DFT results

With HSE06, we obtain for an interstitial Ir atom in elemental silicon (charge 0, spin 1/2, about Cs symmetry, nucleus: Si with 4 Si at 2.33 to 2.37 Å, 2.33 Å from the atom with the most spin) (remark: the isotropic part lacks core polarization) a principal ²⁹Si hyperfine value (smallest in size) of 9.34 MHz, a principal ²⁹Si hyperfine value (middle in size) of 9.45 MHz and a principal ²⁹Si hyperfine value (largest in size) of 10.9 MHz.